Simulation summary

crystal  symmetry  system  theory  Néel temperature from energy mapping [K]  experiment
MnO  P6$_{3}$/mmc  transition: Néel  r²SCAN+U fit to orders, Monte Carlo  149  MnO (Fm-3m): Néel temperature 122 K (bulk)
RbMn$_{2}$Cl$_{5}$  P6/mmm  -  r²SCAN+U fit to orders, Monte Carlo  103  -
PbMnCl$_{4}$  I4$_{1}$/a  -  r²SCAN+U fit to orders, Monte Carlo  5  -
TlCrCl$_{3}$  C222$_{1}$  transition: Néel  r²SCAN+U fit to orders, Monte Carlo  146  -
CoF$_{3}$  Imma  -  r²SCAN+U fit to orders, Monte Carlo  419  CoF3 (rhombohedral): Néel temperature 460 K (G-type)
Li$_{2}$RuO$_{4}$  Pc  transition: Néel  r²SCAN fit to orders, Monte Carlo  16  -
CuFeO$_{2}$  Pna2$_{1}$  transition: Néel  r²SCAN fit to orders, Monte Carlo  743  CuFeO2 (delafossite, R-3m): Néel temperature 14 K (approximate, Mössbauer)
Cr2GeO5  P-1  transition: Néel  r²SCAN fit to orders, Monte Carlo  68  -